Computed values

PbS2O6 in R-3 | r2SCAN+rVV10 | energy of formation -1.38 eV per atom
Cr3F8 in P2 | r2SCAN | energy of formation -2.97 eV per atom
AlCrO3 in R-3 | r2SCAN | energy of formation -2.85 eV per atom
alpha-Sr2VO4 in I4/mmm | r2SCAN+rVV10 | energy of formation -3.11 eV per atom
Be3SiB2 in I-42d | PBE | energy of formation -0.05 eV per atom
BaSrNb2O6 in P4/mmm | r2SCAN | energy of formation -3.10 eV per atom
ilmenite-type LiAsO3 | r2SCANh | energy of formation -1.72 eV per atom
CeRh2Ga2 in P4/nmm | PBE | energy of formation -0.76 eV per atom
Th2Sn in P63/mmc | r2SCAN | energy of formation -0.45 eV per atom
KRuF5 in C2/m | r2SCAN | energy of formation -2.36 eV per atom
SrCrP2O7 in P21/c | r2SCAN+U | energy of formation -2.75 eV per atom
CoSiP in Pmn21 | r2SCAN | energy of formation -0.31 eV per atom
NiTcO3 in Pnna | r2SCAN+U | energy of formation -1.49 eV per atom
PtSiS in Pbca | r2SCAN | energy of formation -0.82 eV per atom
PaPt2Ga in Pnma | r2SCAN | energy of formation -0.95 eV per atom
AgCuF3 in Pnma | r2SCAN | energy of formation -1.58 eV per atom
CaCd2P2 in P-3m1 | HSEsol | energy of formation -0.67 eV per atom
Na2Zn(SeO4)2·2H2O in P-1 | r2SCAN+rVV10 | energy of formation -1.27 eV per atom
Lu2ScAu2 in P4/mbm | LDA | energy of formation -0.71 eV per atom
LiFeF3 in P-1 | PBE | energy of formation -2.32 eV per atom
Ca2MnO3 in C2/m | r2SCAN+U | energy of formation -2.83 eV per atom
VFe2B2 in Pmmn | PBE | energy of formation -0.46 eV per atom
Sr3SiO in Pnma | r2SCAN+rVV10 | energy of formation -1.53 eV per atom
UNiBe in Pnma | r2SCAN | energy of formation -0.09 eV per atom